Computed values

At the r2SCAN+rVV10 level, CdFeRh4Al2 (P4/mmm) shows a D(E) averaged from about 0.2 eV below to about 0.2 eV above EF of 0.178 states/eV per atom, a spin polarization around the Fermi energy of -13.61 % and a maximum local spin moment of 3.452 μB.

At the LAK level, TaW₃ (Immm, no. 71) (+1.5% biaxial strain in the (100) plane) shows a D(E) averaged from about 0.2 eV below to about 0.2 eV above EF of 0.363 states/eV per atom and an average vF of 7.226 10⁵ m/s.

At the vdW-DF-C09 level, La₂SbBr₂ (P3̄m1, no. 164) shows a D(E) averaged from about 0.2 eV below to about 0.2 eV above EF of 0.395 states/eV per atom.

According to DFT-HSE06, NbNi₄Co (F4̄3m, no. 216) has a D(E) averaged from about 0.2 eV below to about 0.2 eV above EF of 0.517 states/eV per atom, a spin polarization around the Fermi energy of -20.25 % and a maximum local spin moment of 1.948 μB.